compound	symmetry	case	theory	result
monoclinic Cu2NiSn4	C2/m, #12	-	GGA-PBEsol	heat of formation -0.1 eV/atom
monoclinic Ba2Li2S4SeZr	C2/m, #12	-	PET-OMat-S (machine-learned potential)	polycrystalline shear wave velocity 2.551 km/s; elastic-constant Debye temperature T_D 288.2 K
tetragonal RuSiY2	P4/mmm, #123	on the lattice of Y2RuAl	GGA-PBEsol	computed energy gap 0.0 eV
cubic BiNbRu	F-43m, #216	-	LDA	ν_VRH 0.361; polycrystalline P-wave velocity 4.689 km/s; polycrystalline shear wave velocity 2.184 km/s; elastic-constant Debye temperature T_D 271.2 K